Simulation summary

monoclinic CaGaH5 in P21, +3% biaxial (001) strain at constant perpendicular cell length; SevenNet-l3i5 (machine-learned potential) (remark: doubtful: it relaxed to a cell whose proportions differ from the given one's by over 8%); ⟨σ_∥⟩ (tension positive): 2.232 GPa
rhombohedral Sn5S2Se2Te in R3m, under biaxial strain of +2.4% in the (10-10) plane; DFT (r2SCAN); ⟨σ_∥⟩ (tension positive): 1.058 GPa
rhombohedral BaBiO3, under biaxial strain of +2.25% in the (11-20) plane; r2SCAN+rVV10; ⟨σ_∥⟩ (tension positive): 3.347 GPa
trigonal W2Mo2S7Se in P3m1, under biaxial strain of -1.5% in the (0001) plane; SCAN+rVV10; ⟨σ_∥⟩ (tension positive): -4.520 GPa
rhombohedral TiSnPtS6 in R3, under biaxial strain of +2.4% in the (0001) plane; vdW-DF-C09; ⟨σ_∥⟩ (tension positive): 2.849 GPa
rhombohedral TiV2MoO6 in R3, under biaxial strain of -1.2% in the (11-20) plane; DFT (r2SCAN) (remark: doubtful); ⟨σ_∥⟩ (tension positive): -2.665 GPa
orthorhombic AgAuSn8 in C222, under biaxial strain of +2% in the (100) plane; vdW-DF-cx; ⟨σ_∥⟩ (tension positive): 1.780 GPa
rhombohedral Zn3MoO6 in R3, under biaxial strain of +2% in the (0001) plane; DFT (r2SCAN) (remark: doubtful: two programs disagree under PBEsol); ⟨σ_∥⟩ (tension positive): 2.277 GPa
SiO2 in P21/c, +0.75% biaxial strain in the (100) plane; Vashishta (force field); ⟨σ_∥⟩ (tension positive): 0.571 GPa
rhombohedral Sn4SSeTe2 in R3m, under biaxial strain of +3.6% in the (11-20) plane; DFT (r2SCAN); ⟨σ_∥⟩ (tension positive): 1.734 GPa
MgAgCl3 in R-3, +4.5% biaxial strain in the (0001) plane, other dimensions held; PBEsol+D3(BJ); ⟨σ_∥⟩ (tension positive): 4.487 GPa
trigonal Sn4Ge7Si in P3m1, -3% biaxial (0001) strain at constant perpendicular cell length; DFT (r2SCAN); ⟨σ_∥⟩ (tension positive): -4.843 GPa
rhombohedral Ba3Lu4O9 in R3, under biaxial strain of -2.4% in the (10-10) plane; DFT (PBEsol); ⟨σ_∥⟩ (tension positive): -5.514 GPa
tetragonal WO3 in P-421m, under biaxial strain of -0.75% in the (100) plane; DFT (r2SCAN); ⟨σ_∥⟩ (tension positive): 0.026 GPa
rhombohedral Ba3Sc4O9 in R-3, under biaxial strain of +3% in the (11-20) plane; DFT (PBEsol); ⟨σ_∥⟩ (tension positive): 7.361 GPa
monoclinic Cu2ZnCdV2O8 in C2/m, +4.5% biaxial (001) strain at constant perpendicular cell length; DFT (PBEsol) (remark: doubtful: two programs disagree under PBEsol); ⟨σ_∥⟩ (tension positive): 8.353 GPa
orthorhombic TaNbBi2 in Pmm2, under biaxial strain of +2% in the (010) plane; DFT (r2SCAN); ⟨σ_∥⟩ (tension positive): 2.007 GPa
monoclinic SnMo2S5Se in Cm, -3% biaxial (001) strain at constant perpendicular cell length; r2SCAN+rVV10; ⟨σ_∥⟩ (tension positive): -4.221 GPa
rhombohedral CdZn2In2O6 in R3m, under biaxial strain of +3% in the (11-20) plane; DFT (r2SCAN); ⟨σ_∥⟩ (tension positive): 5.428 GPa
rhombohedral InGaNAs in R3m, under biaxial strain of -2% in the (0001) plane; r2SCAN+D4; ⟨σ_∥⟩ (tension positive): -3.849 GPa
CsH2N in Cm, -1% biaxial strain in the (100) plane; PET-MAD-S 1.6 (machine-learned potential) (remark: doubtful: it relaxed to a cell whose proportions differ from the given one's by over 8%); ⟨σ_∥⟩ (tension positive): -0.210 GPa
orthorhombic Cu2ZnSiS2Se2 in Fmm2, -3% biaxial (001) strain at constant perpendicular cell length; DFT (PBEsol); ⟨σ_∥⟩ (tension positive): -6.230 GPa
η-Mn3N2 in I4/mmm, +1.5% biaxial strain in the (001) plane; DFT (r2SCAN) (remark: doubtful: two programs disagree under PBEsol); ⟨σ_∥⟩ (tension positive): 4.466 GPa
CaBi2HfO6 in R3, -3.6% biaxial strain in the (0001) plane, other dimensions held; DFT (PBEsol); ⟨σ_∥⟩ (tension positive): -13.23 GPa